{"formula": "normal near-interface Si-Si bond with Cl introduced at the site in model 3 of the SiO2/Si(001) stack", "case": "1.6 Å into the Si from interface 1", "xc": "r2SCAN", "remark": "one site in one model; the passivant doesn't stay bonded at the defect; its depth differs with its charge; not checked against measurements", "binding energy (positive if bound) relative to a free Cl atom (Fermi level at the CBM of Si) [eV]": 1.99}
{"formula": "Cl-decorated O vacancy near the interface of amorphous La2O3 on amorphous SiO2", "case": "1.8 Å into the amorphous La2O3 from interface 1", "xc": "r2SCAN", "remark": "one site in one model; a nearby site is lower; a lower state of another sort isn't counted; includes a wider rearrangement of the stack; not checked against measurements", "binding energy (positive if bound) relative to a free Cl atom (charge +1 before and after) [eV]": 5.79}
{"formula": "undercoordinated Si site (one dangling bond, back bonds to Ge, O and Si) with additional chlorine near the interface of HfO2/SiO2 on (001)-oriented Si0.5Ge0.5 pseudomorphically strained to Si", "case": "0.4 Å into the Si0.5Ge0.5 from interface 4, the lower (001) face of Si0.5Ge0.5 against SiO2", "xc": "r2SCAN", "remark": "one site in one model; the site was built around H, so may be tight; a lower structure may be missing; not checked against measurements", "binding energy (positive if bound) relative to a free Cl atom (charge 0 before and after) [eV]": 4.49, "binding energy (positive if bound) relative to a free Cl atom (Fermi level at the VBM of Si0.5Ge0.5) [eV]": 4.49, "binding energy (positive if bound) relative to a free Cl atom (Fermi level at mid-gap of Si0.5Ge0.5) [eV]": 4.49, "binding energy (positive if bound) relative to a free Cl atom (Fermi level at the CBM of Si0.5Ge0.5) [eV]": 4.37}
{"formula": "Ge DB (O_3 back-bonds) with added Cl near the GeO2/Ge(001) interface", "case": "3.6 Å into the amorphous GeO2 from interface 2", "xc": "HISS", "remark": "one site in one model; a nearby site is lower; a lower state of another sort isn't counted; the site was built around H, so may be tight; a lower structure may be missing; not checked against measurements", "binding energy (positive if bound) relative to a free Cl atom (charge 0 before and after) [eV]": 3.54, "binding energy (positive if bound) relative to a free Cl atom (Fermi level at mid-gap of Ge) [eV]": 3.54}